First-principles data

r²SCAN with HSE06 band edges gives a Si-site vacancy (VSi) in La3AgSiS7 (P63) (remark: further charges may be stable) an emission width at 300 K (electron capture at charge +1) of 0.45 eV.